Simulation summary

crystal & space group & system & method & work function φ [eV] \\
\hline
CaY3Zr2N6 & C2/m & (100) surface, 14.2 Å film & r²SCAN & 2.52 \\